With a mean-field microkinetic model on rev-vdW-DF2 (worse than guessing on published processes), we obtain for thermal ALD of Mo on Mo(321) using Mo(CO)6 and NH3 (doses: 10 Pa for 2 s then 100 Pa for 10 s, with 5 s purges) (remark: this model missed its lab check; every site acts as a step edge in the model; the model has no sink for the precursor's carbon, so any that stays limits growth; saturation is unsure, as dense layers rebuild the surface; unlimited, CVD-like growth from an endless supply of gas, with solid C favoured; not yet steady) a net Mo growth per cycle (100 °C) of 0.15 atoms/nm².